DFT results

r²SCAN+rVV10 with HSE06 band edges run on film of potassium chloride (110) (Fm3̄m) on tin selenide (100) (Pnma) finished: valence offset (film less substrate) = -2.78 eV, conduction offset (film less substrate) = 2.83 eV
r²SCAN+rVV10 with HSE06 band edges run on film of aluminum fluoride (112̄0) (R3̄c) on magnesium niobate (010) (Pbcn), coincidence cell 2 finished: valence offset (film less substrate) = -2.54 eV, conduction offset (film less substrate) = 3.03 eV
r²SCAN+rVV10 with HSE06 band edges run on film of tin dioxide (110) (P4₂/mnm) on MgSe₂ (100) (Pa3̄) finished: valence offset (film less substrate) = -2.35 eV, conduction offset (film less substrate) = -2.16 eV
r²SCAN+rVV10 with HSE06 band edges run on film of strontium selenide (100) (Fm3̄m) on lead telluride (100) (Fm3̄m) finished: valence offset (film less substrate) = -1.25 eV, conduction offset (film less substrate) = 1.31 eV
r²SCAN+rVV10 with HSE06 band edges run on film of barium antimonate (101̄1) (P3̄1m) on cadmium telluride (110) (F4̄3m) finished: valence offset (film less substrate) = -2.96 eV, conduction offset (film less substrate) = 0.611 eV
r²SCAN+rVV10 with HSE06 band edges run on film of lithium chloride (100) (Fm3̄m) on magnesium sulfide (100) (Fm3̄m), coincidence cell 2 finished: valence offset (film less substrate) = -2.30 eV, conduction offset (film less substrate) = 1.76 eV
r²SCAN+rVV10 with HSE06 band edges run on film of silica (011̄1) (P3₂21) on cadmium oxide (100) (Fm3̄m) finished: valence offset (film less substrate) = -2.06 eV, conduction offset (film less substrate) = 4.92 eV
r²SCAN+rVV10 with HSE06 band edges run on film of magnesium oxide (100) (Fm3̄m) on cuprous chromite (11̄02) (R3̄m) finished: valence offset (film less substrate) = -1.94 eV, conduction offset (film less substrate) = 1.49 eV
r²SCAN+rVV10 with HSE06 band edges run on Pm-3m KMgF3(100) on R3m BaTiO3(11-20), fit 2 finished: valence offset (film less substrate) = -2.53 eV, conduction offset (film less substrate) = 3.60 eV
r²SCAN+rVV10 with HSE06 band edges run on film of potassium fluoride (100) (Fm3̄m) on K₂MgH₄ (001) (I4/mmm) finished: valence offset (film less substrate) = -3.81 eV, conduction offset (film less substrate) = -0.0170 eV
r²SCAN+rVV10 with HSE06 band edges run on P63mc GaN(11-20) on Fd-3m Si(110), fit 3 finished: valence offset (film less substrate) = -1.88 eV, conduction offset (film less substrate) = 0.208 eV; vs experiment: the interface of GaN with Si: valence band offset 1.8 eV (in size), conduction band offset 0.5 eV (in size)
r²SCAN+rVV10 with HSE06 band edges run on Pna21 ZnSiN2(010) on Cmc21 Si2N2O(110) finished: valence offset (film less substrate) = 0.743 eV, conduction offset (film less substrate) = -1.03 eV
r²SCAN+rVV10 with HSE06 band edges run on P-3m1 Nd2O2S(0001) on P63/mmc WS2(0001) (remark: 4f levels left out) finished: valence offset (film less substrate) = -0.0837 eV, conduction offset (film less substrate) = 2.30 eV
r²SCAN+rVV10 with HSE06 band edges run on film of sodium fluoride (100) (Fm3̄m) on barium telluride (100) (Fm3̄m) finished: valence offset (film less substrate) = -4.88 eV, conduction offset (film less substrate) = 1.91 eV
r²SCAN+rVV10 with HSE06 band edges run on Pmn21 Cu2CdSiS4(110) on R-3m RbYS2(10-11) finished: valence offset (film less substrate) = 0.553 eV, conduction offset (film less substrate) = -0.311 eV
r²SCAN+rVV10 with HSE06 band edges run on film of yttrium oxide (110) (Ia3̄) on copper aluminum disulfide (110) (I4̄2d) finished: valence offset (film less substrate) = -2.80 eV, conduction offset (film less substrate) = -0.257 eV